Rb3HfS3 (C2/m) by r2SCAN+rVV10 => ΔEf -1.5 eV/atom
Li5OsO6 (C2/m) by r²SCAN => ΔEf -1.9 eV/atom
LiSmGe (P-62m) by r²SCAN => ΔEf -0.8 eV/atom
orthorhombic intermetallic SrAgZn₂Sn (Imm2) by r²SCAN => ΔEf -0.3 eV/atom